## TiMoSi4 in P21/m
r²SCAN results
enthalpy of formation: -0.31 eV/atom